Calculated properties

HSE06 predicts that Ca₂Al₄Se₃S₅ in #1 (remark: doubtful: it includes the strain energy of another functional's geometry) has a ΔE_mix vs. Cccm CaAl₂Se₄ and Cccm CaAl₂S₄ of 8.505 meV per atom.